Computed values

## transfer of CH3 from adsorbed Hf(CH3) to the Hf/N-terminated HfN(100) surface, leaving Hf*
RPBE//rev-vdW-DF2 results
reaction barrier measured from the adsorbed reactant: 1.10 eV

## the reaction Ni(PF3)4* → Ni(PF3)3* + PF3* on Ni/Si-terminated NiSi(111) precovered with 3.9 I per nm², 1.54 nm² cell
optB88-vdW//rev-vdW-DF2 results
remark: the same calculation in rev-vdW-DF2 missed its lab check on clean surfaces' barriers
reaction barrier measured from the adsorbed reactant: 1.01 eV
TS energy vs. gas-phase reactant: 0.22 eV